Calculated properties

Se on O's site in rutile GeO2 (P42/mnm) was studied in r2SCAN (remark: this charge state isn't settled), where its distance between Se and its nearest neighbor O in the +4 charge state equals 1.77 Å, its magnitude of the Se displacement from its lattice site for defect charge +4 equals 1.23 Å, its distance between Se and its nearest neighbor Ge in the +1 charge state equals 2.19 Å, its magnitude of the Se displacement from its lattice site for defect charge +1 equals 0.33 Å, its distance between Se and its nearest neighbor Ge in the 0 charge state equals 2.16 Å and its magnitude of the Se displacement from its lattice site for defect charge 0 equals 0.48 Å.
Within DD-RSH-CAM, a Se-for-O substitution in cubic strontium titanate is found to have a distance between Se and its nearest neighbor O in the +4 charge state of 1.77 Å, a magnitude of the Se displacement from its lattice site for defect charge +4 of 1.14 Å, a distance between Se and its nearest neighbor O in the +2 charge state of 1.82 Å, a magnitude of the Se displacement from its lattice site for defect charge +2 of 0.12 Å, a distance between Se and its nearest neighbor Ti in the 0 charge state of 2.32 Å and a magnitude of the Se displacement from its lattice site for defect charge 0 of 0.22 Å.